1. low-density amorphous InGaZnO4 (5.24 g/cm³), O atom (bonded to 1 In, 1 Ga and 1 Zn; 2.37 Å from the defect) at interstitial H (charge -1; as a hydroxyl; nearest metals Zn at 2.4 Å, Ga at 2.6 Å, In at 2.6 Å, In at 2.7 Å and Ga at 2.9 Å): HSE06 on r²SCAN geometries (remark: such values missed their lab check; a learned potential made the glass; metals trap two of the electrons, and in HSE06 such forms are almost never as stable as charge +1) ¹⁷O quadrupole coupling C_Q (eQV_zz/h) 5.20 MHz